DFT results

Calculations on Sb on Zr's site in monoclinic ZrO2 [P21/c] (charge 0, spin 1/2, about C1 symmetry, nucleus: Zr with 7 O at 2.05 to 2.28 Å, 3.89 Å from the atom with the most spin) with HSE06 (remark: this charge is never the stable one; the isotropic part lacks core polarization) yield an anisotropic component (A∥ − A_iso)/2 of the ⁹¹Zr hyperfine tensor of -1.41 MHz.